Computed values

tetragonal NiPtRu₂ (space group P4mm) was studied in MS1, where its mean atomic volume equals 13.0 Å3/atom.

rhombohedral LaLiO₂ (space group R3̄m) was studied in MS2, where its mean atomic volume equals 17.6 Å3/atom.

Within r2SCAN+SOC, rhombohedral Ge₂Si₃C₂ (space group R3m) (at p = 6 GPa) is found to have a mean atomic volume of 14.3 Å3/atom.

Within PET-OMAD-S (machine-learned potential), PbSe2 (space group I4/mcm) (-1.5% uniaxial strain along [100]) is found to have a mean atomic volume of 26.1 Å3/atom.

Within HSEsol, tetragonal ZnNa₂SiTe₄ (space group I4̄) is found to have a mean atomic volume of 31.8 Å3/atom.

Within DFT (PBEsol), SrPtAs (space group Fdd2) is found to have a mean atomic volume of 22.6 Å3/atom.

Within hybrid DFT (HSE06), orthorhombic AgLuSrS₃ (space group Cmcm) is found to have a mean atomic volume of 22.5 Å3/atom.

Within vdW-DF, tetragonal NaKS (space group P4/nmm) is found to have a mean atomic volume of 27.5 Å3/atom.

Within HSE12, orthorhombic Ni₈YLaGe₂ (space group Immm) is found to have a mean atomic volume of 14.1 Å3/atom.

Within DFT (r2SCAN), monoclinic FeCaS₂O₈ (space group C2/m) is found to have a mean atomic volume of 12.6 Å3/atom.

Cd5SnS4Te2 (space group P3m1) was studied in DFT (r2SCAN), where its mean atomic volume equals 29.8 Å3/atom.

tetragonal Nb₂W₂Ge₃Si₅ (space group P4mm) was studied in HSEsol, where its mean atomic volume equals 14.2 Å3/atom.

orthorhombic SnAs₃ (space group Pmm2) was studied in DFT-LDA, where its mean atomic volume equals 21.7 Å3/atom.

tetragonal AuMoNb₂ (space group P4/mmm) was studied in vdW-DF-cx, where its mean atomic volume equals 17.0 Å3/atom.

rhombohedral B₂PSb (space group R3m) (at p = 4 GPa) was studied in OFR2, where its mean atomic volume equals 14.4 Å3/atom.

Within LAK, cubic Pd₂HfMg (space group Fm3̄m) is found to have a mean atomic volume of 17.7 Å3/atom.